Computed values

Crystal; Symmetry; Method; Result
IOF3; P2_12_12_1, No. 19; r²SCAN+rVV10; "n-type DOS effective mass 1.6 m₀; effective conduction band density of states (300 K) 5.2e+19 cm^-3; energy of the next conduction band above the lowest one 0.48 eV; effective mass of holes 1.7 m₀; hole density-of-states effective mass 2.0 m₀; 300 K effective density of valence-band states NV 7.2e+19 cm^-3"
CuGa2; I4/mcm; r2SCAN meta-GGA; "avg. Bader charge (Cu) -0.33 e; avg. Bader charge (Ga) 0.17 e"
Cs2MnBr2Cl4; I4/mmm, No. 139; r²SCAN+U+rVV10 shifted to the HSE06 gap; "n∞ 2.06; high-frequency dielectric constant 4.25; refractive index n (λ = 589 nm) 2.74; optical birefringence (λ → ∞) 0.169; optical anisotropy Δn (589 nm) 0.814; absorption threshold for vertical transitions at α = 1 μm⁻¹ 1.84 eV"
Ag4AuZn; Amm2, No. 38; r2SCAN meta-GGA; "real dielectric function ε1(633 nm) -21; imaginary part of the relative permittivity at 633 nm 5.9"